Simulation summary

At the PBE+D3(BJ) level, a two-dimensional crystal of hexagonal gallium(II) selenide (GaSe) (P-6m2) (2-layer-thick film) shows a conduction band minimum below the vacuum level of 3.95 eV. In the lab, GaSe (phase not stated) shows an electron affinity of 3.35 eV.

At the r²SCAN level, a (11-20)-oriented rhombohedral Al1 In1 P1 Sb1 surface (R3m) (8.4 Å thick film) shows a conduction band minimum below the vacuum level of 4.01 eV.

According to GGA-PBEsol, a (100)-oriented tetragonal Ce1 Fe1 Si1 surface (P4/nmm) (4.0 Å thick film) has a conduction band minimum below the vacuum level of 3.10 eV.

According to HSE06+D3(BJ), a (010)-oriented monoclinic Al2 As4 In3 Sb1 surface (Cm) (8.5 Å thick film) has a conduction band minimum below the vacuum level of 3.76 eV.

According to GGA-PBE, a (001)-oriented α-magnesium hydride surface (6.0 Å thick film) has a conduction band minimum below the vacuum level of 2.07 eV.

At the r²SCAN+rVV10 level, a two-dimensional crystal of monoclinic Pt1 S3 Se3 Sn2 (Cm) (1-layer) (remark: doubtful) shows a conduction band minimum below the vacuum level of 4.68 eV.

According to GGA-PBE, the (100) surface of Ba4In2S5Te2 (P4/mbm) (12.7 Å film) has a conduction band minimum below the vacuum level of 2.85 eV.

At the LDA level, a two-dimensional crystal of Bi1 S2 Sb1 Se1 (remark: doubtful) shows a conduction band minimum below the vacuum level of 5.63 eV.